The reaction H2Se(g) → SeH* + H* (dissociative adsorption) at two neighbouring rebonded atoms at a step's foot (bare Si and bare Si) on Si(001)-(2×1):H surface with SB steps of the rebonded type, bare only at the reaction site (cell cross-section 4.73 nm² parallel to the surface) was studied in r2SCAN+rVV10, where its ZPE contribution to the surface reaction barrier E$_a$, referenced to the adsorbed reactant equals 0.00 eV, its ZPE(TS) − ZPE(separated reactants) equals 0.01 eV, its ZPE(adsorbed state before reaction) − ZPE(separated reactants) equals 0.02 eV and its ΔE$_{ZPE}$ of the product state, referenced to the separated reactants equals 0.08 eV.

The etch step (*O)3SiH + HF(g) → (*O)3SiF + H2(g) (HF replacing H) on α-cristobalite SiO2(101) with 4.9 Si-H per nm² (computational cell spanning 1.63 nm² in the surface plane) was studied in r2SCAN+rVV10, where its zero-point contribution to the activation barrier measured from the adsorbed reactant equals -0.09 eV, its ΔZPE (separated reactants → TS) equals -0.02 eV, its ΔE$_{ZPE}$ of adsorption into the pre-reaction state equals 0.07 eV and its change in zero-point energy from isolated reactants to isolated products equals -0.14 eV.